{"formula": "InAlP2", "sg": "I-42d, #122", "case": "V_P, at the chemical potential limit most favorable to the defect", "xc": "r2SCAN with HSE06 band edges", "remark": "further charges may be stable", "defect formation energy at the valence band maximum (q = -3) [eV]": 9.36}